Computed values

[DD-PBE0 on HSE06 geometries] ordered Hf0.5Zr0.5O2 (Pc, no. 7), yttrium substituting for hafnium neighboring gallium substituting for hafnium, polar orthorhombic phase, Hf and Zr in alternate (001) planes, charge -1, spin 1/2, about C1 symmetry, nucleus: Zr with 7 O at 2.02 to 2.27 Å, 2.27 Å from the atom with the most spin (remark: a lower, rearranged state exists): quadrupole coupling eQVzz/h of ⁹¹Zr = -34.7 MHz, net spin on the atom (in its Voronoi cell) = -0.008 electrons